DFT results

## a C dangling bond (backed by three Si, a C adatom over a second-layer C) near the interface of nitrided SiO2 on the polar faces of 4H-SiC, 0.4 Å into the amorphous SiO2 from interface 1, the Si face, (0001), of 4H-SiC against nitrided SiO2
r²SCAN results
remark: one site in one model; the same calculation in HSE06 missed its lab check
+1/0 CTL referenced to the 4H-SiC VBM: 2.06 eV